Simulation summary

## C12H14CaN4O8 (space group C2/c, no. 15)
r2SCAN+rVV10 results
hole mass along the a-axis: 2.0 m0
hole effective mass along b: 2.3 m0